Mo2FeS4(20-1) surface (C2/c), a half-occupied layer of S termination above Mo, Mo, a half-occupied layer of S, a half-occupied layer of S, 2 S and 2 S, from the bulk band edges by HSE -> ionization energy 5.28 eV
ordered In0.75Al0.25Sb(101) surface (I-42m), a half-occupied layer of In termination above Sb, from the bulk band edges by HSE -> ionization energy 4.76 eV
Sn3Ag2Se4(110) surface (C2/m), a half-occupied layer of Sn termination above Se, from the bulk band edges by r²SCAN+rVV10 -> ionization energy 4.94 eV
ordered In0.75Ga0.25Sb(110) surface (P-43m), Sb termination above 2 In, from the bulk band edges by r²SCAN+rVV10 -> ionization energy 4.66 eV
Sn2Ca3O7(110) surface (Cmc21), O (out of CaO) termination above Ca (out of CaO) and SnO2, from the bulk band edges by r²SCAN -> ionization energy 6.37 eV
PaCl4 (I41/amd), (101) surface, ending in Cl over Cl and 2 Cl, from the bulk band edges by r²SCAN+rVV10 -> ionization energy 5.87 eV
ZnSe2O5 (Pbcn), (110) surface, ending in O over Zn, from the bulk band edges by r²SCAN -> ionization energy 6.89 eV
Cr2Bi6O15(100) surface (Ccc2), a half-occupied layer of O termination above O, from the bulk band edges by r²SCAN -> ionization energy 6.94 eV